Simulation summary

compound & method & result \\
\hline
Ca3AsN(100)/ScVO4(101) heterointerface & r2SCAN+rVV10 with HSE06 band edges & valence-band offset (Ca3AsN minus ScVO4) 3.91 eV; conduction-band offset (Ca3AsN minus ScVO4) 1.40 eV \\
ZnTe(110)/CaMg2As2(10-11) heterointerface & r2SCAN+rVV10 with HSE06 band edges & valence-band offset (ZnTe minus CaMg2As2) -0.407 eV; conduction-band offset (ZnTe minus CaMg2As2) -0.215 eV \\
NaF(100)/Y6WO12(01-12) heterointerface & r2SCAN+rVV10 with HSE06 band edges & valence-band offset (NaF minus Y6WO12) -2.69 eV; conduction-band offset (NaF minus Y6WO12) 1.73 eV \\
Cu2SiSe3(010)/SiC(110) (F-43m) heterointerface & r2SCAN+rVV10 with HSE06 band edges & valence-band offset (Cu2SiSe3 minus SiC) 1.05 eV; conduction-band offset (Cu2SiSe3 minus SiC) 0.235 eV \\